First-principles data

DFT (r2SCAN) predicts that orthorhombic manganese phosphide has a g(E_F) of 0.47 per eV per atom.
r2SCAN+rVV10 gives Tl3AmSe3 [P21/m] a g(E_F) of 0.38 per eV per atom.
DFT (r2SCAN) gives orthorhombic Zr₃Mg₃Sc₂ [Amm2] a g(E_F) of 0.70 per eV per atom.
DFT (r2SCAN) gives triclinic Ir₉MnCr₂ [P1̄] a g(E_F) of 0.77 per eV per atom.